First-principles data

1. adsorbate-free CoSi2(111) cut to expose an intact Si-Co-Si sandwich layer, reacted H2Se (split into HSe (on Co and Si) and H (on Co)), coverage 0.91 per nm²: r2SCAN on r2SCAN+rVV10 geometries (remark: other products may be lower) work function with the adsorbate 4.90 eV
2. slab model of the orthorhombic Pca21 HfO2 (101) surface (free-standing, 8 cation layers), polar axis c, at +3% biaxial strain, with 1 × (OH⁻ added on the positive face and H⁺ added on the negative face) per 39 Å² cell: r2SCAN+rVV10 (remark: not checked against measurements) mean bond length in cation layer 1 (counted from the polarization's positive face) 2.092 Å, mean bond length in cation layer 2 (counted from the polarization's positive face) 2.119 Å, mean bond length in cation layer 3 (counted from the polarization's positive face) 2.145 Å, mean bond length in cation layer 4 (counted from the polarization's positive face) 2.145 Å, mean bond length in cation layer 5 (counted from the polarization's positive face) 2.148 Å, mean bond length in cation layer 6 (counted from the polarization's positive face) 2.143 Å
3. Y2Rh3Sn5 [Cmc2_1], r2SCAN structure, axes a < c < b: HSE06 hybrid DFT mean Fermi velocity 5.68 ×10⁵ m/s
4. gaseous Zr(NH2)(NMe2)⁺, doublet, cation of: amido(dimethylamido)zirconium: ωB97X-D3(BJ) zero-point energy 2.894 eV
5. the gas-phase ligand exchange CuI + SiH3N(CH3)2 → Cu(N(CH3)2) + SiH3I: collision-limit rate theory on PBE0-D3(BJ)//ωB97X-D3(BJ) (remark: not checked against measurements; no saddle was found, and the real rate may be far lower; the pair may be trapped as a complex) log10 of an upper bound on the rate constant in cm³ molecule⁻¹ s⁻¹ (100 °C, high-pressure limit) -31.4, log10 of an upper bound on the rate constant in cm³ molecule⁻¹ s⁻¹ (200 °C, high-pressure limit) -26.6, log10 of an upper bound on the rate constant in cm³ molecule⁻¹ s⁻¹ (300 °C, high-pressure limit) -23.5, log10 of an upper bound on the rate constant in cm³ molecule⁻¹ s⁻¹ (400 °C, high-pressure limit) -21.3
6. elemental silicon [Fd-3m], cleavage fracture on (210) planes, cut between atomic planes 0.61 Å apart: r2SCAN meta-GGA largest atomic magnetic moment (at a rigid opening of 1.9 Å) 0.16 μB, largest atomic magnetic moment (at a rigid opening of 2.6 Å) 0.22 μB, largest atomic magnetic moment (at a rigid opening of 3.6 Å) 0.18 μB, largest atomic magnetic moment (rigidly separated, far apart) 0.18 μB
7. second transition state in the aqueous cleavage of the Si-C bond of Si(OH)3-CH2SiH3 (a cluster model of SiC or SiCO) by F⁻, 1 further explicit water, etchant at 1 mol/L, associative path; at this point: Si-C breaks and H transfer: ωB97M-V/SMD//B3LYP-D4 Si-C Wiberg bond order (bond to the leaving group) 0.14, intrinsic atomic orbital charge on the central Si 1.96 e, intrinsic atomic orbital charge on the leaving C -1.23 e
8. Al,Ta-codoped polar orthorhombic Hf0.5Zr0.5O2 (Pca2₁) with 6.25% Al and 6.25% Ta on the cation sites, stress-free, one quasi-random Hf14Zr14Al2Ta2O64 cell, uniform polarization reversal through the tetragonal structure: r2SCAN meta-GGA (remark: the same calculation in r2SCAN+rVV10 missed its lab check; the tetragonal structure is distorted; real films switch at far lower fields) intrinsic coercive field from the path's steepest slope (forward) 9.2 MV/cm, intrinsic coercive field from the path's steepest slope (backward) 10.2 MV/cm